crystal  symmetry  system  functional  E_vac − E_F [eV]
BaPd2Sn  Pnma  (110) surface  r2SCAN  3.2
Sn3HgSbAs  P2_1/m  (001) surface  r2SCAN+rVV10  4.2
GaFe  P4/mmm  (211) surface  r2SCAN  4.5
Pm4HgS2  P63/mmc  (10-10) surface  r2SCAN+rVV10  3.0